DFT results

Ga vacancy with added 3 H near the interface of Al2O3 on As-terminated In0.5Ga0.5As(001), 5.4 Å into the In0.5Ga0.5As from interface 1, the upper As-terminated (001) face of In0.5Ga0.5As against Al2O3
functional: HISS
remark: one site in one model; the defect moves or rebonds away from this site; not checked against measurements
total binding energy with respect to 3 isolated H atoms (positive = stable), with the charge state held at +2: 7.74 eV
total binding energy with respect to 3 isolated H atoms (positive = stable), with the charge state held at +1: 7.28 eV
total binding energy with respect to 3 isolated H atoms (positive = stable), with the charge state held at 0: 8.79 eV
dissociation energy into 3 free H atoms, Fermi level at the VBM of In₀.₅Ga₀.₅As: 7.63 eV
binding energy relative to 3 atomic H (positive if bound), Fermi level at the center of the In₀.₅Ga₀.₅As bandgap: 8.17 eV